ilmenite-type ZnGeO3 [R-3], -0.75% biaxial strain in the (11-20) plane
functional: PBEsol
median of the energy distribution of optical transitions: 9.427 eV
strain energy per atom: 1.262 meV atom⁻¹
average in-plane normal stress (+ tensile, − compressive): -2.437 GPa

strontium hexafluorosilicate [R-3]
functional: r2SCAN
median of the energy distribution of optical transitions: 18.72 eV

Al4B2N2As3P [P1], 10 GPa
functional: r2SCAN
median of the energy distribution of optical transitions: 5.504 eV

Ag3K3SbAs [R3m]
functional: LDA
median of the energy distribution of optical transitions: 2.714 eV

SrO2 [Pnma], -0.8% biaxial strain in the (001) plane
functional: PBEsol
median of the energy distribution of optical transitions: 9.649 eV
strain energy per atom: 0.736 meV atom⁻¹
average in-plane normal stress (+ tensile, − compressive): -0.737 GPa

8H-silicon carbide [P6_3mc], sheared by +5.4% between the [11-20] and [1-100] axes
functional: PBEsol
median of the energy distribution of optical transitions: 7.144 eV
strain energy per atom: 17.73 meV atom⁻¹
tangential stress: 10.09 GPa

In2Sc2N3F3 [C2]
functional: PBEsol
median of the energy distribution of optical transitions: 5.381 eV

wurtzite-stannite HgAg2GeS4
functional: PBEsol
median of the energy distribution of optical transitions: 4.121 eV

Ge [P43212], +3% biaxial strain in the (100) plane, other dimensions held
functional: r2SCAN
median of the energy distribution of optical transitions: 2.296 eV
strain energy per atom: 16.31 meV atom⁻¹
average in-plane normal stress (+ tensile, − compressive): 4.160 GPa

Nb3Ba4LiO12 [Im-3m]
functional: mBJ
median of the energy distribution of optical transitions: 8.563 eV

HfSn3O8 [P422]
functional: PBEsol
median of the energy distribution of optical transitions: 7.885 eV

GaGeP [P3m1]
functional: HSE06+BSE
median of the energy distribution of optical transitions: 4.019 eV